compound	case	theory	remark	Bader charge of the Mg atom [e]	overall QTAIM (Bader) charge of the ligands [e]	outward displacement of the Mg atom [Å]	shortest bond distance from the Mg atom to the surface [Å]	CN of Mg to the surface (remaining bonds, excluding ligands)
MgF2(110)	top Mg atom (originally bonded to 5 F) carrying 1 CH3 (the surface has 1 F fewer), 1.58 nm² cell	r2SCAN+rVV10	a state may be metastable	1.77	-0.80	0.04	1.94	4